Calculated properties

rev-vdW-DF2 run on Ti(cyclo[CCHCHCHCH]) adsorbed on Si-terminated C49-TiSi2(021) (axes a < c < b) finished: minimum adsorbate–surface Ti–Si distance = 2.43 angstrom, shortest Ti(adsorbate)–Ti(surface) bond length = 2.92 angstrom, minimum adsorbate–surface C–Si distance = 1.89 angstrom, longest Ti-C bond length in the adsorbate = 2.37 angstrom, largest C-C bond length inside the adsorbate = 1.45 angstrom
r2SCAN+rVV10 run on TiI4 adsorbate on a clean CoSi2(111) substrate ending in a Si/Co/Si trilayer, coverage 0.91 per nm², intact (remark: partly dissociated, with a bond stretched by over 18%; at best metastable, as a reacted form is lower in r2SCAN+rVV10) finished: shortest Ti-Si bond length between adsorbate and surface = 2.81 angstrom, shortest I-Si bond length between adsorbate and surface = 2.74 angstrom, shortest I-Co bond length between adsorbate and surface = 2.67 angstrom, shortest Ti-Co bond length between adsorbate and surface = 2.39 angstrom, maximum adsorption-induced I–Ti bond length change = 0.570 angstrom
r2SCAN+rVV10 run on Ti(OMe)4 adsorbed on bare Si(100), with buckled dimers (p(2×2)), coverage 0.85 per nm², intact finished: shortest Ti-Si bond length between adsorbate and surface = 2.91 angstrom, shortest O-Si bond length between adsorbate and surface = 1.78 angstrom, maximum adsorption-induced Ti–O bond length change = 0.282 angstrom, maximum adsorption-induced C–O bond length change = 0.044 angstrom